With r2SCAN, we obtain for tetragonal ZrMoGe (I4/mmm, #139) a shear modulus of 48 GPa and a Young's modulus of 131 GPa.
Calculations on tetragonal LuTh2H6 (I4/mmm, #139) with r2SCAN+rVV10 yield a shear modulus of 37 GPa and a Young's modulus of 99 GPa.
Calculations on Ru2HfSi (Fm-3m) with PBE yield a shear modulus of 105.2 GPa and a Young's modulus of 273 GPa.
Calculations on triclinic CaMnCo3B4 (P-1, #2) with r2SCAN yield a shear modulus of 126 GPa and a Young's modulus of 309 GPa.
With r2SCAN, we obtain for Zr2H (P-3m1) a shear modulus of 27 GPa and a Young's modulus of 74 GPa.
With r2SCAN, we obtain for hexagonal Mo5Re2C5 (P-6m2, #187) a shear modulus of 193 GPa and a Young's modulus of 491 GPa.
With r2SCAN, we obtain for tetragonal CsPdSn4 (I4/mcm, #140) a shear modulus of 9 GPa and a Young's modulus of 24 GPa.
Calculations on AuScO2 (P63/mmc) with r2SCAN yield a shear modulus of 44 GPa and a Young's modulus of 120 GPa.